{"compound": "YMnCo4", "space_group": "F-43m", "system": "Cd substituting for Mn, 1 in 4", "method": "r2SCAN meta-GGA", "a-axis length [Å]": 6.970, "average distance from the dopant site to its 16 nearest neighbors [Å]": 2.941, "lattice volume change on a per-atom basis [%]": 1.301}
{"compound": "YCo₂Zn(112̄0) surface", "space_group": "R3m", "system": "6.0 Å thick", "method": "DFT (PBEsol)", "average DOS within approximately ±0.2 eV of the Fermi level [states/eV per atom]": 0.968, "spin polarization around the Fermi energy [%]": -37.35, "maximum site-projected spin moment [Bohr magnetons]": 1.452}
{"compound": "ScRh₄Ga₃", "space_group": "Pmmm", "system": "Sc_Rh⁰ defect (next to 6 Ga, 6 Rh and 2 Sc), 32-atom supercell, referenced to the pure elements", "method": "DFT (PBEsol)", "formation energy [eV]": 1.4}
{"compound": "La2Ag4AlCdIn2", "space_group": "P4mm", "method": "MACE-MPA-0 (machine-learned potential)", "volume [Å3/atom]": 24}
{"compound": "Nb₃In", "space_group": "P4/mmm", "method": "SOGGA", "average DOS within approximately ±0.4 eV of the Fermi level [states/eV per atom]": 0.670}
{"compound": "CaAs(101̄0) surface", "space_group": "P6̄2m", "system": "18.0 Å thick", "method": "r2SCAN meta-GGA", "surface energy per unit area [J m-2]": 1.0}
{"compound": "Y5CuTe4", "space_group": "I4/m", "method": "DFT (PBEsol)", "average DOS within approximately ±0.4 eV of the Fermi level [states/eV per atom]": 0.564}
{"compound": "PdPtGe(100) surface", "space_group": "I4̄m2", "system": "9.9 Å thick", "method": "r2SCAN meta-GGA", "surface energy per unit area [J m-2]": 1.3}
{"compound": "LaLuO3", "space_group": "C2/m", "method": "r2SCAN meta-GGA", "formation energy [eV per atom]": -3.7}
{"compound": "MnCoFe2Pd6Ni6", "space_group": "I4mm", "method": "DFT (PBEsol)", "volume [Å3/atom]": 12}
{"compound": "TaRh₂(100) surface", "space_group": "Cmmm", "system": "3.9 Å thick", "method": "PET-OMAD-S (machine-learned potential)", "surface energy per unit area [J m-2]": 2.6}
{"compound": "Ba2TlNbO6", "space_group": "R-3", "system": "neutral O vacancy, 30-atom cell, from the pure elements", "method": "SOGGA11", "remark": "doubtful: it includes the strain energy of another functional's geometry", "formation energy [eV]": 1.7}
{"compound": "Rh2O3(II)-type alumina", "system": "Te_Al defect, site fraction 1/16", "method": "HSE06 hybrid DFT", "energy of substitution [eV]": 10.8}
{"compound": "Ga5N2As2Sb", "space_group": "R3m", "system": "(11-20) surface, 3.7 Å film", "method": "r2SCAN meta-GGA", "surface energy per unit area [J m-2]": 0.1}
{"compound": "NaZr₂AsTe₂(112̄0) surface", "space_group": "R3̄m", "system": "4.0 Å thick", "method": "HISS+SOC", "remark": "doubtful: this k-mesh is coarse for a metal", "ionisation energy [eV]": 4.3}
{"compound": "In5Ga3TeSe7", "space_group": "Pm", "system": "neutral Se-on-Ga antisite (site 3 of 3), 32-atom cell", "method": "TASK", "total spin moment m_s of the cell [Bohr magnetons]": 1, "maximum site-projected spin moment [Bohr magnetons]": 0.401}